Calculated properties

Within r2SCAN, Hf₂Sc₇ (P-31m) is found to have a bulk modulus of 61 GPa.
Within r2SCAN, GeIrSc₂ (P2₁/m) is found to have a bulk modulus of 113 GPa.
Hf₂N₃Sc₂ (C2/m) was studied in r2SCAN, where its bulk modulus equals 190 GPa.
Within r2SCAN, Ca2Ni5Ga4 (Fmmm) is found to have a bulk modulus of 100 GPa.